* ZnAu$_2$Mg$_4$ (R-3m), neutral Au vacancy (V$_{Au}$), supercell size: 28 atoms, reference: pure elements: N12 energy of formation 1.5 eV
* Na2TiNi2S4 (C2/m), (010) surface, 5.2 Å film: HSE06 (remark: doubtful) CBM depth below vacuum 3.5 eV
* Hf2Zr4FeSn2 (Amm2): r²SCAN avg. distance from Hf to its 2 NNs 3.006 angstrom
* KPtF6 (R-3), (11-20) surface, 7.4 Å film: PBEsol calculated band gap 0.0 eV